With LDA, we obtain for a 5-layer stack of BN in Ab Ca Bc Cb Bc stacking (sites lettered from the bottom, anions in capitals) (remark: not checked against measurements; the LDA lacks long-range dispersion) an interlayer binding energy (per interface) of 10.17 meV/Å².

Calculations on a 5-layer stack of WSe2 in AbA BcB AbA BcB CaC stacking (sites lettered from the bottom, anions in capitals) with r²SCAN+rVV10 (remark: not checked against measurements) yield an interlayer binding energy (per interface) of 21.88 meV/Å².

Calculations on 4L MoS2 (AbA/BcB/AbA/BcB) (sites lettered from the bottom, anions in capitals) with LDA (remark: not checked against measurements; the LDA lacks long-range dispersion) yield an interlayer binding energy (per interface) of 12.63 meV/Å².

Calculations on a 5-layer stack of WS2 in AbA BcB CbC AcA CaC stacking (sites lettered from the bottom, anions in capitals) with LDA (remark: not checked against measurements; the LDA lacks long-range dispersion) yield an interlayer binding energy (per interface) of 12.39 meV/Å².